First-principles data

Q: What does DFT-PBEsol give for SnCaLi₂Te₂Se₂ in Fmm2, No. 42 (remark: doubtful)?
A: The mean electron effective mass is 0.43 m_e.